Computed values

HfVAl2 (I4/mmm) by r2SCAN => mean atomic volume 16 Å³/atom
InAuPd2 (#123) by MACE-MPA-0 (machine-learned potential) => mean atomic volume 17 Å³/atom
RuMnTiHf (#99) by r²SCAN+rVV10 => mean atomic volume 15 Å³/atom
AgCsSiC (#40) by PBEsol => mean atomic volume 35 Å³/atom